{"compound": "orthorhombic CdSn7O8", "space_group": "Amm2", "system": "Bi_Sn center (site 5 of 5), Bi doping level: 7.14%", "method": "HSE06+D3(BJ)", "theoretical occupied-unoccupied gap [eV]": 0.000}
{"compound": "orthorhombic Cs4Cl3Br", "space_group": "Cmmm", "system": "Se_Cl center (site 2 of 2), sublattice concentration 1/12", "method": "DD-r2SCANH", "theoretical occupied-unoccupied gap [eV]": 4.141, "total magnetization of the cell [Bohr magnetons]": 1, "largest on-site spin moment [Bohr magnetons]": 0.523}
{"compound": "triclinic Cu3Nb2O8", "space_group": "P-1", "system": "Ca_Cu center (site 1 of 2), sublattice concentration 1/6", "method": "PBEsol0", "remark": "not the ground state", "theoretical occupied-unoccupied gap [eV]": 3.612, "total magnetization of the cell [Bohr magnetons]": 5, "largest on-site spin moment [Bohr magnetons]": 0.763}
{"compound": "orthorhombic Pb3SnSe4", "space_group": "Cmmm", "method": "DFT (LDA)", "theoretical occupied-unoccupied gap [eV]": 0.000}
{"compound": "monoclinic niobium diarsenide", "space_group": "C2/m", "method": "BLYP", "theoretical occupied-unoccupied gap [eV]": 0.000}
{"compound": "monoclinic Gd5Se2O10Br3", "space_group": "C2/m", "system": "In_Se center, sublattice concentration 1/4", "method": "HISS", "theoretical occupied-unoccupied gap [eV]": 2.882, "total magnetization of the cell [Bohr magnetons]": 69, "largest on-site spin moment [Bohr magnetons]": 6.929}
{"compound": "orthorhombic magnesium silicon nitride", "space_group": "Pna21", "system": "Ir_Si center, sublattice concentration 1/8", "method": "optB88-vdW", "theoretical occupied-unoccupied gap [eV]": 0.328}
{"compound": "wolframite-type nickel molybdate", "system": "Cu_Ni center, sublattice concentration 1/4", "method": "GW (G₀W₀@r2SCAN)", "remark": "not the ground state", "theoretical occupied-unoccupied gap [eV]": 1.334}
{"compound": "rhombohedral Ta2RuNiSi2", "space_group": "R3m", "system": "V_Ta (q = 0) center (next to 1 Ni and 3 Ru), cell size N_atoms = 24", "method": "DD-RSH-CAM", "theoretical occupied-unoccupied gap [eV]": 0.532, "total magnetization of the cell [Bohr magnetons]": 1, "largest on-site spin moment [Bohr magnetons]": 1.041}
{"compound": "stannite copper cadmium tin selenide", "system": "Pd_Cu center, sublattice concentration 1/8", "method": "r2SCAN+rVV10", "theoretical occupied-unoccupied gap [eV]": 0.000}
{"compound": "trigonal In5AlP2As4", "space_group": "P3m1", "system": "V_As (q = 0) center (site 4 of 4), cell size N_atoms = 48", "method": "DFT-PBEsol", "remark": "doubtful: the moment doesn't fit the electron count, so bands are partly filled on this k-mesh", "theoretical occupied-unoccupied gap [eV]": 0.000}
{"compound": "monoclinic Nb4AsP3", "space_group": "Pc", "method": "WC", "remark": "doubtful", "theoretical occupied-unoccupied gap [eV]": 0.087}